DFT results

hexagonal Hf₅Ga₃S (P6₃/mcm)
functional: DFT (r2SCAN)
R at λ = 450 nm: 46 %
R at λ = 550 nm: 51 %
R at λ = 633 nm: 53 %
R at λ = 650 nm: 53 %

orthorhombic cobalt diarsenide (Pbca)
functional: DFT (r2SCAN)
electron effective mass along a: 1.0 m0
electron effective mass m_e* along the b direction: 1.2 m0
electron effective mass along c: 3.4 m0